DFT results

Interstitial Mo in 4H-SiC in P63mc (4H polytype, charge +2, spin 1, about Cs symmetry, nucleus: Mo with 6 C at 2.13 to 2.30 Å and 6 Si at 2.20 to 2.57 Å, part of the defect and with the most spin) was studied in PBEsol on HSE06 geometries (remark: transition-metal guests' couplings missed their lab check; the ground state is unsure; the orbital term is left out, and may be large), where its ⁹⁵Mo Fermi-contact hyperfine constant equals 32.9 MHz and its anisotropic ⁹⁵Mo hyperfine constant b (A∥ = a + 2b) equals -8.83 MHz.

Mo incorporated on the Ga sublattice in β-Ga2O3 in C2/m (charge +2, spin 1/2, on the Ga site with 6 O at a mean 2.00 Å, about Cs symmetry, nucleus: Mo with 6 O at 1.90 to 2.09 Å, part of the defect and with the most spin) was studied in r2SCAN on HSE06 geometries (remark: transition-metal guests' couplings missed their lab check; the orbital term is left out, and may be large), where its ⁹⁵Mo Fermi-contact hyperfine constant equals 67.3 MHz and its anisotropic ⁹⁵Mo hyperfine constant b (A∥ = a + 2b) equals 31.9 MHz.